DFT results

[r²SCAN+rVV10] shorted MIM capacitor with Ir(110) electrodes and a tetragonal (P42/nmc) ZrO2(100) dielectric, 8 cation planes thick, clamped to the polar phase's lattice, pseudocubic indices, fourfold axis in the plane along the polar phase's long axis, fcc Ir strained to fit the film, abrupt single-domain model, at the wider of its two interfaces (remark: not checked against measurements; the film reconstructed here): interfacial separation (outermost film cations to first electrode plane) = 2.73 Å, buckling of the first electrode layer = 0.27 Å, Q_Bader/A of the electrode's nearer half = 0.07 e/nm², mean Bader charge q_Bader of the film's outermost O = -1.18 e, maximum O–cation rumpling at the film's termination (positive for O outward) = 1.00 Å